non-crystalline InGaZnO₄, Zn atom (bonded to 4 O; 3.93 Å from the defect) at an O vacancy (charge 0; the missing O was bonded to 1 In and 3 Zn; nearest metals In at 1.5 Å, Zn at 2.0 Å, Zn at 2.1 Å, Zn at 2.2 Å and Ga at 3.9 Å) by LAK on r2SCAN geometries (remark: such values missed their lab check; a learned potential made the glass) -> ⁶⁷Zn quadrupolar coupling constant C_Q 15.0 MHz
amorphous In-Ga-Zn oxide (In:Ga:Zn = 3:1:2), Zn atom (neighbours O at 1.94, 1.97 and 2.00 Å; H at 1.63 Å; nearest metal Zn at 2.83 Å; 1.63 Å from the defect) at interstitial H (charge -1; as H on metal; nearest metals Zn at 1.6 Å, In at 2.1 Å, Zn at 2.6 Å, Zn at 2.7 Å and Zn at 3.1 Å) by LAK on r2SCAN geometries (remark: such values missed their lab check; a learned potential made the glass; usually not the lowest form at this charge) -> ⁶⁷Zn quadrupolar coupling constant C_Q -13.1 MHz, quadrupolar asymmetry 0.49
amorphous In-Zn-O with In:Zn = 1:3, Zn atom (bonded to 4 O; to 5 O without the defect; 3.93 Å from the defect) at an O vacancy holding one H (charge -1; as H on metal; the missing O was bonded to 1 In and 3 Zn; nearest metals In at 1.4 Å, Zn at 1.8 Å, Zn at 2.1 Å, Zn at 2.7 Å and Zn at 3.3 Å) by r²SCAN (remark: such values missed their lab check; a learned potential made the glass; it may ionize in a larger cell; metals trap two of the electrons, and in HSE06 such forms are almost never as stable as charge +1; the sign means little, as η is near 1) -> ⁶⁷Zn quadrupolar coupling constant C_Q -16.9 MHz, quadrupolar asymmetry 0.91
In-Ga-Zn oxide (amorphous, 2:1:1 metal atomic ratio), Zn atom (bonded to 5 O; 2.45 Å from the defect) at interstitial H (charge -1; as a hydroxyl; nearest metals Ga at 2.3 Å, Zn at 2.5 Å, In at 2.7 Å, In at 2.8 Å and Zn at 2.8 Å) by r²SCAN (remark: such values missed their lab check; a learned potential made the glass; it may ionize in a larger cell; metals trap two of the electrons, and in HSE06 such forms are almost never as stable as charge +1; includes a lasting rearrangement of the glass) -> ⁶⁷Zn quadrupolar coupling constant C_Q -10.8 MHz, quadrupolar asymmetry 0.77